Computed values

According to r²SCAN+rVV10, the reaction Te-O + NH3 → Te-NH2 + H-O of one molecule with one Te-O bond in glassy TeO2 (at the activated complex for one 2.12 Å bond taken because it yields a low product, the attacked Te being bonded to 4 O and the leaving O to 2 Te at an angle of 141° to that bond) (remark: a learned potential made the glass; the highest of 2 saddles) has a Bader charge of the attacked Te of 2.37 e, a Bader charge of the leaving O of -1.12 e, a Bader charge of the molecule's N of -1.26 e and a Bader charge of the transferred H of 0.43 e.